DFT results

Within hybrid DFT (HSE06), H interstitial in the interfacial region of amorphous SiO2 on the (010) surface of β-Ga2O3 (site in a-SiO2 at 0.6 Å from interface no. 2, bound to 1 O in the +1 state and to 1 Ga in the -1 state) (remark: one site in one model; this method missed its lab check) is found to have a (+1/-1) trap energy level above the β-Ga2O3 valence band (E_T − E_V) of 4.02 eV, a transition level below conduction band of β-Ga2O3 (+1/-1) of 0.17 eV, a (+1/-1) charge transition level above the VBM of amorphous SiO2 of 3.77 eV and a depth of the (+1/-1) defect level below the conduction band edge of amorphous SiO2 of 3.70 eV.
Within hybrid DFT (HSE06), an O vacancy with 2 N in place of 2 O beside it near the interface of amorphous Al2O3 on β-Ga2O3(-201) (z = 1.1 Å into amorphous Al2O3, with z = 0 at interface 1) (remark: one site in one model; involves a charge at which two N have bonded as N2 or its anion; the defect moves or rebonds away from this site; includes a wider rearrangement of the stack; this method missed its lab check) is found to have a (+2/0) trap energy level above the β-Ga2O3 valence band (E_T − E_V) of 3.28 eV.